{"compound": "ordered W0.75Mo0.25Se2", "space_group": "Imm2, orthorhombic", "system": "neutral Se vacancy defect (Vac(Se)) (site 4 of 4), 24-atom supercell, referenced to the pure elements", "method": "LDA", "remark": "doubtful: it includes the strain energy of another functional's geometry", "defect formation energy [eV]": 3.53}
{"compound": "HfZrGe2O8", "space_group": "I-4m2", "method": "RPBE", "enthalpy of formation [eV per atom]": -2.36}
{"compound": "PtPd3Ni2Si3", "space_group": "Amm2", "method": "PBEsol", "enthalpy of formation [eV per atom]": -0.72}
{"compound": "cubic perovskite CdCsF3", "system": "neutral Cd vacancy defect (Vac(Cd)), calculated in a cell of 40 atoms", "method": "r2SCAN", "total spin magnetic moment of the cell [Bohr magnetons]": 2, "largest local spin magnetic moment μ_spin [Bohr magnetons]": 0.132}
{"compound": "B2 IrAl", "space_group": "Pm-3m", "system": "(110) surface, 8.5 Å film", "method": "r2SCAN", "calculated bandgap [eV]": 0.00}
{"compound": "N6NbTi5", "space_group": "C2/m, monoclinic", "method": "PBEsol", "a-axis length [Å]": 13.06, "unit cell dimension b [Å]": 2.996, "c-axis length [Å]": 5.999, "crystal density [g/cm^3]": 6.052, "mean nearest-neighbor separation [Å]": 2.092, "β angle of the conventional unit cell [degrees]": 103.3}
{"compound": "orthorhombic F2Sn(001) slab", "system": "d_slab = 16.5 Å", "method": "PBEsol", "remark": "doubtful: the cells may differ in a second way, such as a distortion that only some of them made, so their differences needn't come from the stated change", "calculated smallest valence-to-conduction band gap at the same k-point [eV]": 3.949}
{"compound": "BiInO3", "space_group": "R32, rhombohedral", "system": "neutral antisite Bi on the In sublattice (Bi(In)), 30-atom supercell, referenced to the pure elements", "method": "PET-OMat-S (machine-learned potential)", "defect formation energy [eV]": 0.85}
{"compound": "ordered Sn0.2Ge0.4Si0.4", "space_group": "R3m, rhombohedral", "system": "substitutional Ga on the Ge site (Ga(Ge)) (next to 4 Ge), 25% Ga doping", "method": "PBE", "a-axis length [Å]": 4.075, "c-axis length [Å]": 51.37, "average of the 4 shortest interatomic distances from the doping site [Å]": 2.503, "lattice volume change on a per-atom basis [%]": -0.089}
{"compound": "ordered PtGe0.5Si0.5", "space_group": "Pmn2_1, orthorhombic", "method": "WC", "remark": "doubtful: it includes the strain energy of another functional's geometry", "enthalpy of formation [eV per atom]": -0.55}
{"compound": "NbWS4", "space_group": "Cm", "system": "sheet, 1 layer", "method": "PBE+D3(BJ)", "E_vac − E_F [eV]": 5.87}
{"compound": "In4AlGaP3As3", "space_group": "Cm", "method": "PBE", "cell volume per atom [Å³ per atom]": 26.0}